Within evGW@r2SCAN, ordered Ge0.5Si0.5O2 (space group I41md) (+1% uniaxial strain along [110]) is found to have a theoretical direct gap E_g,dir of 6.680 eV.